Relaxed structures from a DFT study of an Al vacancy near the interface of SiO2 on the polar faces of Al0.25Ga0.75N

They can include metastable forms and reference structures, such as a clean host or a free molecule. Learned potentials proposed many of the starting structures, and made any amorphous part.

A periodic cell (Al19Ga59H6N75O73Si33, net moment 1 μB), relaxed in r2SCAN:
265
Lattice="11.4786 0 0 -0.4415 11.4701 0 0.8757 -0.6175 24.9292" pbc="T T T"
N 2.298 8.829 0.44
N 8.496 7.161 0.484
N 4.624 11.051 0.577
N 9.403 4.145 0.68
N 6.241 4.884 0.742
N 3.293 5.708 0.719
N 0.159 6.436 0.704
N 5.42 7.919 0.675
N 1.034 3.385 0.846
N 10.761 9.551 0.837
N 7.786 10.312 0.837
N 1.881 0.406 0.857
N 10.378 1.125 0.919
N 7.224 1.891 0.863
N 4.13 2.688 0.942
Ga 10.293 7.703 1.231
Ga 4.095 9.289 1.217
Ga 6.789 0.07 1.342
Ga 3.747 0.838 1.308
Ga 11.154 4.689 1.338
Ga 8.03 5.394 1.252
Ga 1.92 7.025 1.267
Ga 7.217 8.498 1.292
Al 1.057 10.057 1.283
Ga 9.016 2.38 1.396
Ga 2.786 3.965 1.427
Al 5.018 6.164 1.373
Al 9.493 10.846 1.42
Al 0.598 1.646 1.455
Ga 5.906 3.16 1.49
N 8.035 5.438 3.243
N 10.275 7.717 3.213
N 7.158 8.467 3.237
N 4.112 9.215 3.208
N 1.11 9.98 3.2
N 6.777 0.073 3.301
N 3.733 0.853 3.272
N 0.631 1.64 3.319
N 8.979 2.395 3.34
N 11.17 4.684 3.284
N 5.006 6.209 3.275
N 1.973 7.008 3.255
N 9.459 10.793 3.291
N 5.908 3.196 3.402
N 2.807 3.993 3.36
Ga 1.963 0.326 3.882
Ga 10.33 1.117 3.921
Ga 7.205 1.845 3.939
Ga 4.121 2.644 3.942
Ga 1.032 3.43 3.945
Ga 9.393 4.2 3.921
Al 6.318 4.966 3.917
Al 3.261 5.744 3.906
Ga 0.166 6.478 3.872
Ga 8.514 7.215 3.889
Al 5.422 7.984 3.857
Al 2.393 8.757 3.885
Ga 10.791 9.5 3.859
Ga 7.666 10.263 3.872
Ga 4.577 11.016 3.962
N 1.93 0.35 5.827
N 7.259 2.101 5.832
N 6.318 4.988 5.819
N 3.228 5.751 5.813
N 8.529 7.227 5.848
N 5.41 8.016 5.777
N 2.4 8.713 5.814
N 10.801 9.506 5.811
N 7.824 10.107 5.782
N 4.462 10.963 5.849
N 10.33 1.115 5.863
N 4.105 2.654 5.887
N 0.993 3.446 5.88
N 9.457 4.223 5.873
N 0.186 6.449 5.851
Al 1.924 6.978 6.422
Ga 1.087 10.032 6.449
Ga 3.731 0.827 6.473
Ga 0.63 1.625 6.475
Ga 9.036 2.409 6.479
Ga 5.851 3.219 6.508
Ga 2.776 3.957 6.457
Al 11.193 4.704 6.456
Ga 8.08 5.451 6.518
Ga 4.997 6.252 6.504
Ga 10.307 7.743 6.455
Ga 7.151 8.465 6.508
Al 4.148 9.264 6.451
Ga 9.484 10.794 6.46
N 11.188 4.671 8.344
N 1.929 6.957 8.329
N 3.668 0.892 8.441
N 0.649 1.581 8.424
N 8.992 2.39 8.39
N 2.811 3.919 8.398
N 10.28 7.773 8.409
N 4.179 9.224 8.377
N 1.076 10.094 8.425
N 9.457 10.772 8.391
N 5.857 3.239 8.456
N 8.036 5.439 8.476
N 5.058 6.25 8.506
N 7.134 8.47 8.468
N 6.774 0.117 8.671
Ga 0.122 6.466 8.947
Ga 2.382 8.754 8.922
Al 1.957 0.371 9.049
Ga 10.317 1.104 8.994
Ga 7.222 1.97 9.039
Al 4.111 2.674 8.955
Ga 1.034 3.393 9.044
Ga 9.428 4.176 9.031
Ga 3.273 5.684 9.04
Ga 7.7 10.247 8.996
Ga 4.516 11.03 9.025
Al 6.317 4.962 9.146
Ga 8.523 7.233 9.108
Ga 10.794 9.534 9.079
Al 5.418 8.009 9.163
N 4.085 2.73 10.792
N 10.302 1.121 10.896
N 9.438 4.107 10.942
N 0.154 6.491 10.873
N 2.362 8.685 10.863
N 7.704 10.284 10.924
N 1.989 0.391 11.005
N 7.259 1.932 10.995
N 0.994 3.311 10.992
N 3.203 5.722 11.03
N 4.522 11.022 11.033
N 6.317 4.936 11.108
N 8.539 7.243 11.05
N 10.831 9.579 11.082
Al 1.875 6.954 11.198
N 5.344 8.08 11.157
Ga 6.792 0.114 11.513
Ga 3.8 1.002 11.516
Ga 11.203 4.676 11.531
Al 0.555 1.542 11.573
Al 9.028 2.374 11.576
Ga 5.815 3.089 11.598
Ga 1.182 10.052 11.582
Ga 9.441 10.832 11.553
Ga 2.748 3.893 11.668
Ga 8.164 5.409 11.673
Ga 10.333 7.741 11.75
Ga 7.218 8.534 11.693
Al 3.941 9.335 11.672
Ga 4.973 6.216 11.811
O 5.075 1.98 13.044
O 2.671 9.752 13.117
O 11.722 0.961 13.193
H 2.797 3.783 13.186
O 6.955 -0.061 13.285
O 9.316 2.137 13.267
O 11.4 5.142 13.27
H 10.533 7.857 13.264
O 8.703 5.261 13.387
O 7.536 8.917 13.457
O 4.989 6.037 13.638
O 9.097 11.038 13.743
Si 10.305 1.085 13.973
Si 7.508 10.413 14.041
Si 10.094 5.239 14.198
O 3.274 7.701 14.622
Si 5.212 2.276 14.653
Si 3.007 9.284 14.689
O 6.39 3.418 14.772
O 4.4 10.05 14.91
Si 4.14 6.362 14.97
O 3.738 2.719 15.154
O 10.161 4.001 15.23
O 10.108 6.553 15.183
O 2.997 5.234 15.253
O 10.631 1.457 15.51
O 5.622 1.02 15.571
O 6.928 10.478 15.562
O 1.159 3.236 15.69
Si 2.693 3.75 15.83
O 1.893 9.555 15.829
O 7.759 5.593 15.894
Si 5.382 10.918 15.859
Si 11.072 2.954 16.022
Si 7.127 4.079 16.069
O 5.043 6.595 16.337
Si 8.954 6.671 16.293
O 8.641 8.268 16.523
O 10.923 9.664 16.649
O 8.137 3.012 16.745
O 5.923 4.278 17.142
Si 0.969 9.398 17.171
O 4.895 10.562 17.35
O 2.98 3.78 17.398
Si 9.475 9.397 17.355
O 10.626 3.068 17.587
O 8.611 10.747 17.633
Si 5.586 5.774 17.666
O 9.469 6.181 17.75
O 1.072 7.934 17.908
Si 9.069 2.97 18.084
O 1.438 10.537 18.247
O 6.917 6.288 18.49
O 4.384 5.644 18.729
Si 3.13 4.612 18.753
Si 5.372 -0.454 18.903
O 8.886 1.591 18.882
Si 8.426 5.785 18.928
O 9.882 8.914 18.852
Si 8.473 0.041 18.966
O 1.823 5.541 18.969
O 4.479 0.893 19.099
O 8.573 4.171 19.071
O 6.897 -0.057 19.17
Si 1.379 7.066 19.273
Si 1.688 -0.369 19.772
O 3.394 3.438 19.819
O 4.45 9.73 19.787
O 2.101 1.181 19.972
O 2.603 7.816 20.012
Si 3.587 1.856 20.075
Si 9.956 9.842 20.192
O 11.191 10.875 20.189
O 8.898 6.505 20.29
O 11.573 6.887 20.265
O 8.655 10.78 20.273
Si 3.272 9.107 20.719
O 2.15 10.269 20.82
Si 10.188 7.124 21.058
O 10.051 8.718 21.329
O 4.359 1.887 21.489
O 5.795 -0.27 22.075
O 3.65 8.653 22.238
Si 5.26 1.147 22.585
O 10.11 6.448 22.56
O 6.158 8.622 23.144
O 5.347 4.162 23.237
O 1.557 7.305 23.234
O 11.485 4.268 23.279
O 2.754 4.691 23.34
O 6.462 1.922 23.359
O 10.204 1.905 23.374
O 8.786 4.095 23.376
O 7.403 6.24 23.387
O 1.556 0.871 23.483
O 4.684 6.592 23.528
Si 2.702 8.373 23.547
Ga 6.022 10.359 23.518
O 8.209 -0.576 23.558
O 8.741 8.315 23.567
O 10.345 10.339 23.614
O 4.137 0.646 23.723
Ga 7.024 3.705 23.722
Ga 1.193 5.566 23.678
Si 8.96 6.727 23.673
O 2.008 9.856 23.662
Si 10.214 3.451 23.791
Si 4.205 5.062 23.846
Si 6.152 7.223 23.828
Ga 11.291 0.584 23.869
Si 2.724 -0.063 24.026
Si 8.871 9.845 23.993
H 1.94 2.759 24.749
H 11.589 9.021 24.745
H 8.061 1.244 24.766
H 5.09 2.118 24.857

A periodic cell (Al19Ga59H6N75O73Si33, charge +4, net moment 1 μB), relaxed in r2SCAN:
265
Lattice="11.4786 0 0 -0.4415 11.4701 0 0.8757 -0.6175 24.9292" pbc="T T T"
N 2.305 8.78 0.433
N 8.499 7.072 0.483
N 4.569 10.998 0.545
N 5.398 7.861 0.644
N 9.408 4.099 0.707
N 3.291 5.675 0.715
N 0.161 6.394 0.688
N 1.865 0.378 0.847
N 1.053 3.363 0.834
N 6.238 4.835 0.776
N 10.788 9.47 0.819
N 10.392 1.146 0.937
N 7.228 1.887 0.873
N 4.149 2.655 0.959
N 7.759 10.239 0.98
Ga 6.724 0.08 1.187
Ga 1.915 6.984 1.236
Ga 10.293 7.638 1.207
Ga 7.191 8.357 1.209
Ga 4.081 9.23 1.17
Al 1.074 10.019 1.233
Ga 3.719 0.813 1.252
Ga 11.166 4.655 1.312
Ga 8.03 5.332 1.253
Al 9.567 10.831 1.254
Al 0.616 1.638 1.437
Ga 9.012 2.354 1.419
Ga 2.798 3.937 1.406
Al 5.008 6.114 1.36
Ga 5.912 3.126 1.536
N 1.972 6.974 3.248
N 10.275 7.686 3.207
N 7.157 8.4 3.217
N 4.113 9.169 3.191
N 1.118 9.954 3.18
N 9.505 10.774 3.232
N 6.757 0.044 3.267
N 3.728 0.826 3.255
N 0.647 1.625 3.314
N 11.175 4.654 3.278
N 8.039 5.405 3.262
N 5.016 6.171 3.282
Ga 7.696 10.227 3.253
N 8.96 2.354 3.396
N 2.825 3.961 3.358
N 5.944 3.129 3.482
Ga 1.96 0.298 3.84
Ga 0.171 6.449 3.846
Al 5.42 7.945 3.824
Al 2.386 8.72 3.845
Ga 10.807 9.463 3.795
Ga 4.561 10.968 3.829
Ga 10.351 1.097 3.863
Ga 4.122 2.612 3.931
Ga 1.046 3.418 3.924
Ga 9.403 4.178 3.898
Al 6.327 4.929 3.921
Al 3.263 5.716 3.885
Ga 8.529 7.18 3.858
Ga 7.22 1.76 3.986
N 1.932 0.333 5.814
N 10.35 1.133 5.828
N 6.335 4.944 5.836
N 3.228 5.744 5.804
N 0.178 6.456 5.839
N 8.536 7.248 5.838
N 5.409 8.004 5.77
N 2.402 8.707 5.796
N 10.803 9.495 5.776
N 4.318 10.914 5.768
N 4.123 2.642 5.894
N 1.005 3.459 5.87
N 9.455 4.217 5.863
N 7.197 1.705 6.061
Al 1.917 6.965 6.416
Ga 3.678 0.868 6.481
Ga 0.677 1.664 6.47
Ga 9.106 2.444 6.49
Ga 2.781 3.963 6.467
Al 11.205 4.718 6.455
Ga 8.092 5.419 6.531
Ga 4.969 6.183 6.522
Ga 10.325 7.74 6.472
Al 4.114 9.19 6.467
Ga 1.12 10.015 6.458
Ga 9.798 10.88 6.524
Ga 5.851 3.201 6.55
Ga 7.082 8.161 6.596
N 7.27 0.474 6.701
N 7.1 0.395 7.963
N 11.2 4.708 8.336
N 1.935 6.976 8.313
N 3.672 0.918 8.434
N 0.653 1.609 8.412
N 9.026 2.454 8.379
N 2.812 3.943 8.401
N 10.291 7.806 8.412
N 7.123 8.512 8.447
N 4.176 9.251 8.378
N 1.082 10.117 8.431
N 9.482 10.796 8.362
N 5.844 3.301 8.475
N 8.036 5.483 8.475
N 5.052 6.288 8.511
Ga 7.721 10.285 8.929
Ga 10.329 1.157 9.022
Ga 7.245 2.111 9.048
Al 4.106 2.719 8.995
Ga 0.139 6.491 8.976
Ga 2.337 8.735 8.977
Al 1.925 0.404 9.096
Ga 1.034 3.431 9.067
Ga 9.455 4.24 9.053
Ga 3.257 5.71 9.08
Ga 8.561 7.253 9.141
Ga 10.813 9.541 9.145
Al 6.315 5.018 9.182
Al 5.396 8.031 9.214
Ga 4.249 10.978 9.156
N 4.079 2.767 10.809
N 7.676 10.345 10.821
N 10.298 1.149 10.894
N 9.43 4.143 10.943
N 0.147 6.53 10.887
N 2.351 8.709 10.902
N 2.005 0.429 11.027
N 7.247 1.955 10.953
N 0.982 3.344 10.997
N 3.191 5.755 11.049
N 8.532 7.288 11.05
N 4.51 11.056 11.032
N 6.317 4.97 11.12
N 10.823 9.624 11.11
N 5.33 8.116 11.162
Al 1.859 6.976 11.308
Ga 6.797 0.15 11.494
Ga 3.806 1.078 11.638
Al 0.553 1.577 11.597
Al 9.026 2.41 11.581
Ga 5.804 3.128 11.626
Ga 11.193 4.709 11.569
Ga 9.42 10.873 11.604
Ga 2.733 3.928 11.698
Ga 8.159 5.449 11.702
Ga 7.206 8.582 11.669
Al 3.926 9.353 11.745
Ga 1.183 10.101 11.671
Ga 10.325 7.774 11.795
Ga 4.965 6.238 11.854
O 5.043 1.967 13.036
O 2.646 9.838 13.128
O 6.939 -0.054 13.246
O 11.709 0.959 13.189
H 2.783 3.782 13.208
O 9.309 2.157 13.255
O 11.432 5.215 13.28
H 10.527 7.906 13.304
O 8.747 5.313 13.377
O 7.558 8.958 13.405
O 4.984 6.034 13.651
O 9.08 11.068 13.681
Si 10.298 1.116 13.985
Si 7.493 10.437 14.033
Si 10.123 5.281 14.226
O 3.248 7.723 14.501
Si 5.191 2.297 14.672
O 6.384 3.424 14.727
Si 2.993 9.303 14.711
O 4.408 10.041 14.887
Si 4.101 6.389 14.968
O 3.72 2.758 15.14
O 10.167 4.004 15.194
O 2.959 5.261 15.233
O 10.121 6.585 15.205
O 5.598 1.022 15.548
O 10.613 1.471 15.514
O 6.918 10.504 15.54
O 1.144 3.243 15.685
Si 2.668 3.779 15.842
O 7.753 5.632 15.851
O 1.907 9.554 15.863
Si 5.365 10.925 15.864
Si 11.06 2.974 16.037
Si 7.106 4.124 16.036
O 4.983 6.665 16.328
Si 8.943 6.701 16.301
O 8.641 8.3 16.522
O 8.108 3.06 16.725
O 10.931 9.672 16.665
O 5.871 4.338 17.064
Si 0.967 9.401 17.209
O 4.868 10.573 17.343
O 2.953 3.815 17.403
Si 9.48 9.416 17.371
O 10.59 3.103 17.584
Si 5.545 5.818 17.646
O 8.616 10.767 17.634
O 9.441 6.198 17.755
O 1.078 7.93 17.919
Si 9.028 3.004 18.077
O 1.426 10.53 18.297
O 6.885 6.317 18.459
O 4.358 5.672 18.719
Si 3.114 4.629 18.771
Si 5.364 -0.452 18.904
O 8.842 1.621 18.863
Si 8.383 5.807 18.923
O 9.883 8.939 18.876
Si 8.464 0.065 18.958
O 1.803 5.543 19.027
O 4.477 0.893 19.124
O 8.524 4.195 19.071
O 6.892 -0.074 19.161
Si 1.363 7.075 19.294
Si 1.686 -0.359 19.817
O 3.409 3.447 19.822
O 4.449 9.725 19.782
O 2.092 1.195 20
Si 3.58 1.866 20.083
O 2.574 7.83 20.056
Si 9.938 9.865 20.215
O 8.852 6.528 20.292
O 11.541 6.938 20.274
O 8.66 10.833 20.281
O 11.204 10.858 20.281
Si 3.272 9.122 20.717
O 2.178 10.304 20.87
Si 10.145 7.153 21.039
O 9.965 8.739 21.373
O 4.342 1.898 21.517
O 5.82 -0.255 22.041
O 3.672 8.679 22.254
O 10.107 6.435 22.541
Si 5.254 1.144 22.579
O 6.19 8.566 23.105
O 5.355 4.139 23.248
O 1.568 7.261 23.223
O 11.487 4.21 23.303
O 6.453 1.894 23.403
O 10.128 1.868 23.399
O 8.793 4.127 23.438
O 2.743 4.623 23.353
O 7.381 6.178 23.368
Ga 5.956 10.29 23.443
O 1.533 0.822 23.464
O 4.648 6.562 23.506
Si 2.708 8.333 23.52
Ga 1.191 5.526 23.634
Si 8.953 6.614 23.65
O 4.139 0.587 23.723
Ga 7.023 3.676 23.718
O 8.723 8.229 23.688
O 1.977 9.798 23.705
O 7.705 10.815 23.732
Si 10.206 3.418 23.806
Si 4.192 5.023 23.828
Si 6.131 7.164 23.778
Ga 11.274 0.591 23.86
O 10.309 10.305 23.875
Si 2.71 -0.106 23.997
Si 8.824 9.756 24.08
H 1.964 2.75 24.736
H 11.659 8.889 24.723
H 8.07 1.306 24.775
H 5.162 2.1 24.876

A periodic cell (Al19Ga59H6N75O73Si33, charge +2, net moment 1 μB), relaxed in r2SCAN:
265
Lattice="11.4786 0 0 -0.4415 11.4701 0 0.8757 -0.6175 24.9292" pbc="T T T"
N 2.287 8.789 0.434
N 8.486 7.086 0.485
N 4.569 11.006 0.557
N 9.39 4.096 0.712
N 3.278 5.676 0.718
N 0.147 6.397 0.699
N 5.391 7.864 0.657
N 1.851 0.376 0.85
N 1.032 3.361 0.84
N 6.226 4.83 0.78
N 10.765 9.489 0.83
N 10.366 1.133 0.944
N 7.211 1.874 0.879
N 7.747 10.256 0.948
N 4.135 2.654 0.962
Ga 10.281 7.649 1.223
Ga 7.183 8.384 1.226
Ga 4.069 9.241 1.2
Ga 6.708 0.075 1.27
Ga 3.709 0.811 1.291
Ga 11.147 4.655 1.332
Ga 8.016 5.338 1.265
Ga 1.904 6.989 1.254
Al 1.056 10.022 1.262
Al 9.532 10.829 1.318
Al 0.595 1.633 1.449
Ga 8.987 2.349 1.444
Ga 2.782 3.933 1.418
Al 4.998 6.114 1.372
Ga 5.901 3.116 1.554
N 1.955 6.973 3.249
N 10.258 7.687 3.213
N 7.144 8.404 3.223
N 4.095 9.165 3.191
N 1.095 9.953 3.19
N 6.732 0.037 3.288
N 3.711 0.826 3.257
N 0.621 1.624 3.315
N 11.152 4.653 3.287
N 8.023 5.404 3.266
N 5.003 6.163 3.284
N 9.471 10.772 3.264
N 8.93 2.348 3.409
N 2.805 3.962 3.358
Ga 7.662 10.229 3.352
N 5.932 3.119 3.487
Al 5.397 7.944 3.835
Ga 10.789 9.464 3.827
Ga 1.947 0.303 3.869
Ga 10.331 1.106 3.9
Ga 4.105 2.607 3.949
Ga 1.028 3.414 3.938
Ga 9.382 4.169 3.926
Al 6.311 4.917 3.939
Al 3.246 5.713 3.896
Ga 0.155 6.447 3.866
Ga 8.512 7.176 3.876
Al 2.373 8.722 3.869
Ga 4.524 10.967 3.955
Ga 7.191 1.74 4.06
N 1.887 0.344 5.814
N 10.328 1.141 5.845
N 6.323 4.919 5.843
N 3.213 5.738 5.806
N 0.158 6.448 5.848
N 8.513 7.249 5.846
N 5.392 7.99 5.76
N 2.368 8.683 5.797
N 10.761 9.503 5.79
N 4.387 10.93 5.817
N 4.098 2.637 5.891
N 0.987 3.458 5.875
N 9.437 4.205 5.88
N 7.2 1.684 6.118
Ga 3.701 0.806 6.444
Al 1.906 6.965 6.425
Al 4.11 9.26 6.427
Ga 1.108 10.023 6.444
Ga 0.656 1.658 6.481
Ga 9.033 2.412 6.508
Ga 2.774 3.948 6.464
Al 11.184 4.706 6.466
Ga 8.074 5.413 6.54
Ga 4.962 6.181 6.514
Ga 10.306 7.741 6.478
Ga 9.727 10.89 6.538
Ga 5.845 3.142 6.551
Ga 7.056 8.187 6.6
N 7.257 0.378 6.757
N 6.905 0.298 8.152
N 11.202 4.707 8.347
N 1.94 6.986 8.323
N 4.196 9.257 8.347
N 3.678 0.928 8.41
N 0.664 1.606 8.421
N 9.026 2.447 8.405
N 2.815 3.949 8.397
N 10.292 7.803 8.415
N 1.08 10.116 8.413
N 9.481 10.802 8.385
N 5.861 3.282 8.478
N 8.041 5.484 8.482
N 5.064 6.283 8.501
N 7.139 8.528 8.451
Ga 2.393 8.781 8.931
Ga 7.689 10.345 8.94
Ga 4.57 11.094 8.897
Ga 10.34 1.162 9.023
Al 4.112 2.708 8.961
Ga 0.146 6.495 8.969
Al 1.976 0.393 9.056
Ga 7.249 2.045 9.053
Ga 1.044 3.425 9.061
Ga 9.452 4.227 9.055
Ga 3.27 5.713 9.059
Ga 8.554 7.265 9.136
Ga 10.82 9.547 9.123
Al 6.32 5.001 9.169
Al 5.401 8.045 9.176
N 4.093 2.771 10.788
N 7.701 10.34 10.848
N 10.316 1.152 10.903
N 0.167 6.532 10.887
N 2.376 8.722 10.863
N 4.573 11.07 10.914
N 2.014 0.423 11
N 7.271 1.963 10.975
N 1.002 3.344 10.998
N 9.448 4.149 10.952
N 3.211 5.758 11.034
N 6.327 4.972 11.115
N 8.548 7.286 11.052
N 5.354 8.118 11.138
N 10.843 9.618 11.098
Al 1.888 6.993 11.243
Ga 6.807 0.154 11.494
Ga 3.835 1.035 11.5
Al 0.576 1.572 11.585
Al 9.04 2.413 11.581
Ga 5.819 3.123 11.609
Ga 11.215 4.712 11.556
Al 3.967 9.395 11.636
Ga 1.207 10.095 11.619
Ga 9.438 10.868 11.575
Ga 2.758 3.925 11.68
Ga 8.169 5.448 11.693
Ga 7.224 8.588 11.663
Ga 4.98 6.251 11.828
Ga 10.343 7.776 11.778
O 5.076 1.985 13.024
O 2.699 9.834 13.096
O 11.732 0.975 13.191
H 2.809 3.816 13.195
O 6.942 -0.06 13.254
O 9.326 2.167 13.263
O 11.421 5.195 13.282
H 10.537 7.902 13.29
O 8.727 5.305 13.388
O 7.564 8.952 13.416
O 4.995 6.056 13.639
O 9.095 11.072 13.692
Si 10.315 1.116 13.973
Si 7.509 10.437 14.026
Si 10.112 5.274 14.215
O 3.254 7.724 14.541
Si 5.208 2.295 14.646
O 6.394 3.431 14.743
Si 3.014 9.311 14.677
O 4.423 10.041 14.907
Si 4.12 6.394 14.959
O 3.738 2.752 15.136
O 10.167 4.016 15.216
O 2.984 5.261 15.239
O 10.118 6.583 15.198
O 5.612 1.029 15.547
O 10.629 1.475 15.509
O 6.941 10.509 15.542
O 1.156 3.252 15.683
Si 2.688 3.775 15.826
O 1.905 9.568 15.823
O 7.757 5.625 15.874
Si 5.388 10.933 15.857
Si 11.071 2.975 16.027
Si 7.117 4.113 16.047
O 5.011 6.65 16.326
Si 8.95 6.698 16.297
O 8.644 8.297 16.525
O 8.121 3.048 16.734
O 10.933 9.677 16.658
O 5.894 4.323 17.094
Si 0.98 9.406 17.173
O 4.909 10.583 17.347
O 2.968 3.806 17.394
Si 9.484 9.416 17.365
O 10.61 3.093 17.584
Si 5.563 5.811 17.646
O 8.621 10.766 17.641
O 9.455 6.201 17.754
O 1.083 7.937 17.9
Si 9.049 2.998 18.077
O 1.446 10.534 18.264
O 6.898 6.314 18.47
O 4.369 5.671 18.715
Si 3.125 4.628 18.755
Si 5.382 -0.451 18.907
O 8.863 1.618 18.873
Si 8.4 5.806 18.921
O 9.887 8.932 18.867
Si 8.478 0.063 18.969
O 1.814 5.547 19
O 4.49 0.894 19.115
O 8.549 4.194 19.069
O 6.907 -0.067 19.189
Si 1.37 7.078 19.274
Si 1.701 -0.361 19.785
O 3.413 3.448 19.812
O 4.46 9.723 19.781
O 2.102 1.196 19.971
O 2.582 7.834 20.031
Si 3.59 1.866 20.072
Si 9.957 9.858 20.206
O 11.216 10.859 20.238
O 8.867 6.527 20.289
O 11.551 6.925 20.26
O 8.677 10.825 20.284
Si 3.278 9.118 20.715
O 2.184 10.304 20.842
Si 10.161 7.145 21.044
O 10.001 8.734 21.36
O 4.346 1.893 21.504
O 5.787 -0.275 22.065
O 3.654 8.659 22.246
O 10.099 6.437 22.545
Si 5.239 1.137 22.587
O 6.168 8.578 23.127
O 1.554 7.266 23.226
O 5.343 4.136 23.254
O 11.468 4.224 23.311
O 2.735 4.637 23.349
O 6.444 1.889 23.391
O 10.137 1.874 23.392
O 8.775 4.108 23.43
O 7.378 6.194 23.374
O 1.518 0.83 23.478
O 4.649 6.561 23.512
Si 2.693 8.341 23.529
Ga 5.964 10.307 23.485
O 4.112 0.614 23.722
Ga 7.009 3.666 23.739
Ga 1.181 5.53 23.659
Si 8.946 6.643 23.658
O 8.724 8.251 23.661
O 1.975 9.813 23.678
O 7.717 10.834 23.669
Si 10.193 3.418 23.816
Si 4.185 5.025 23.84
Si 6.125 7.174 23.799
O 10.309 10.306 23.8
Ga 11.258 0.583 23.879
Si 2.696 -0.098 24.01
Si 8.824 9.781 24.064
H 1.94 2.746 24.743
H 11.62 8.927 24.735
H 8.052 1.271 24.782
H 5.141 2.095 24.88
